DFT results

Compound & System & Functional & Remark & Minimum Si–C bond length [angstrom] & Length of the longest silicon–carbon bond [angstrom] & Si–Cl bond length [angstrom] & Height along the surface normal, measured from the adsorbate-free slab's topmost heavy atom [angstrom] \\
\hline
β-Si$_3$N$_4$ (10$\bar{1}$0) surface without adsorbates & Si atom (bonded to 3 C and Cl) of intact adsorbed SiMe3Cl, adsorbed at a surface density of 0.76 × 10¹⁴ per cm² & r²SCAN+rVV10 & at best metastable, as a reacted form is lower & 1.83 & 1.86 & 2.26 & 3.5 \\